Crystal	Symmetry	System	Theory	Remark	Result	lab value
EuLiTeF	P4/nmm	-	LDA (VWN)	-	maximum site-projected spin moment 6.797 μ_B	-
GdIr$_3$C	Pm-3m, no. 221	-	r2SCAN	-	maximum site-projected spin moment 6.783 μ_B	-
Rb$_2$MnBr$_2$Cl$_2$	Cmm2, no. 35	(2+2) SL	DD-r2SCANH	not the ground state	maximum site-projected spin moment 4.643 μ_B	-
ordered K$_{0.5}$Rb$_{0.5}$GdSeS	P2/m, no. 10	(1+1) SL	PBEsol+SOC	-	maximum site-projected spin moment 6.734 μ_B; maximum on-site orbital magnetic moment (absolute value) 0.034 μ_B	-
DyVO$_4$	I4$_1$/amd, no. 141	-	PBEsol+U	-	maximum site-projected spin moment 4.922 μ_B	ordered moment = 9 μB (for Dy, 1.85 K)
MnPtSe2S2	Cm	1 + 1 superlattice	HSE03	-	maximum site-projected spin moment 3.681 μ_B	-
GdInO$_3$	P3m1, no. 156	(1+1) SL	PBEsol	-	maximum site-projected spin moment 6.772 μ_B	-
wolframite-type MnMoO$_4$	-	-	PBEsol	not the ground state	maximum site-projected spin moment 4.151 μ_B	-